Task: estimate the LDA + Landauer transport result for the Σ17 (410)[001] symmetric tilt grain boundary in rock-salt ZrN (remark: the same calculation in r2SCAN missed its lab check on pure metals' clean boundaries; its magnetic state is unsure).
Answer: specific resistance, ↑ spin channel only 2.39 fΩ m² and spin-down resistance-area product 2.39 fΩ m²

Q: What does r2SCAN + Landauer transport give for manganese at the Σ3 (111) coherent twin boundary with a [1-10] tilt axis in fcc rhodium (replacing Rh, 1.33 solute atoms per nm²) (remark: this method missed its lab check on pure metals' clean boundaries; what a magnetic solute adds depends strongly on the functional; may not be converged)?
A: The specific resistance, ↑ spin channel only is 0.242 fΩ m² and the spin-down resistance-area product is 0.297 fΩ m².

Task: estimate the LDA + Landauer transport result for the Σ5 (310)[001] symmetric tilt GB in CsCl-type RuAl with Mn on Al sites (1.18 at/nm² of solute) (remark: the same calculation in r2SCAN missed its lab check on pure metals' clean boundaries; what a magnetic solute adds depends strongly on the functional; may not be converged).
Answer: specific resistance, ↑ spin channel only 4.44 fΩ m² and spin-down resistance-area product 4.37 fΩ m²

Task: estimate the LDA + Landauer transport result for the (032) twin boundary in C54 TiSi2 (with a the shortest axis and c the longest) (remark: the same calculation in r2SCAN missed its lab check on pure metals' clean boundaries; its magnetic state is unsure).
Answer: specific resistance, ↑ spin channel only 3.57 fΩ m² and spin-down resistance-area product 3.57 fΩ m²

Q: What does PBEsol + Landauer transport give for Ti substituting for Al at the Σ5 (210)[001] symmetric tilt grain boundary in L12 Al3Sc (2.68 at/nm² of solute) (remark: the same calculation in r2SCAN missed its lab check on pure metals' clean boundaries; what a magnetic solute adds depends strongly on the functional; the functionals differ on the solute's moment; may not be converged)?
A: The specific resistance, ↑ spin channel only is 5.02 fΩ m² and the spin-down resistance-area product is 4.48 fΩ m².

Q: What does PBEsol + Landauer transport give for Co solute at the bcc W Σ7 (321)[-111] STGB (replacing W, 2.66 solute atoms per nm²) (remark: the same calculation in r2SCAN missed its lab check on pure metals' clean boundaries; the functionals differ widely on the added resistance; what a magnetic solute adds depends strongly on the functional; the functionals differ on the solute's moment; may not be converged; its magnetic state is unsure)?
A: The specific resistance, ↑ spin channel only is 2.69 fΩ m² and the spin-down resistance-area product is 2.69 fΩ m².

Q: What does PBEsol + Landauer transport give for Co impurity at the hcp Ru (11-21)[1-100] symmetric tilt GB (replacing Ru, 2.39 solute atoms per nm²) (remark: the same calculation in r2SCAN missed its lab check on pure metals' clean boundaries; what a magnetic solute adds depends strongly on the functional; the functionals differ on the solute's moment; may not be converged)?
A: The specific resistance, ↑ spin channel only is 0.894 fΩ m² and the spin-down resistance-area product is 0.825 fΩ m².

Q: What does LDA + Landauer transport give for Co at the Σ9 (221)[1-10] symmetric tilt grain boundary in fcc Cu (substituting for Cu, 2.61 solute atoms per nm²) (remark: the same calculation in r2SCAN missed its lab check on pure metals' clean boundaries; the solute hardly binds there; the solute's site lies off the boundary plane; the functionals differ widely on the added resistance; what a magnetic solute adds depends strongly on the functional; may not be converged)?
A: The specific resistance, ↑ spin channel only is 0.617 fΩ m² and the spin-down resistance-area product is 1.32 fΩ m².

Q: What does r2SCAN + Landauer transport give for the Σ13 (320) twin boundary in B20 CoSi (remark: this method missed its lab check on pure metals' clean boundaries; sensitive to the cell, as the crystal has few channels; may not be converged)?
A: The specific resistance, ↑ spin channel only is 188 fΩ m² and the spin-down resistance-area product is 100 fΩ m².

Q: What does r2SCAN + Landauer transport give for the bcc Mo(110) / 45.5 O atoms per nm² / hcp Ru(0001) junction (listed from the bottom up, matched at 14:15 surface cells, strained by up to 1.4%, each crystal's close-packed rows turned from the last one's by 11°) (remark: this method missed its lab check on sharp joins of pure metals; an idealized interface; a lower structure may exist)?
A: The specific resistance, ↑ spin channel only is 23.5 fΩ m² and the spin-down resistance-area product is 23.9 fΩ m².

Q: What does PBEsol + Landauer transport give for Mn substituting for Cu at the (112)[1-10] symmetric tilt grain boundary in θ-CuAl2 (1.21 solute atoms per nm²) (remark: the same calculation in r2SCAN missed its lab check on pure metals' clean boundaries; may include another fault beside the boundary; a lower structure may exist; the functionals differ widely on the added resistance; what a magnetic solute adds depends strongly on the functional; the functionals differ on the solute's moment; may not be converged; its magnetic state is unsure)?
A: The specific resistance, ↑ spin channel only is 1.54 fΩ m² and the spin-down resistance-area product is 1.54 fΩ m².

Q: What does PBEsol + Landauer transport give for the hcp Ti (31-42) twin boundary (remark: the same calculation in r2SCAN missed its lab check; may depend on the cell's size; its magnetic state is unsure)?
A: The specific resistance, ↑ spin channel only is 5.20 fΩ m² and the spin-down resistance-area product is 5.20 fΩ m².

Task: estimate the r2SCAN + Landauer transport result for the bcc Mo(110) / 28.4 O atoms per nm² / fcc Cu(111) junction (listed from the bottom up, matched at 11:14 surface cells, strained by up to 1.7%, each crystal's close-packed rows turned from the last one's by 4°) (remark: this method missed its lab check on sharp joins of pure metals; an idealized interface).
Answer: specific resistance, ↑ spin channel only 13.5 fΩ m² and spin-down resistance-area product 14.5 fΩ m²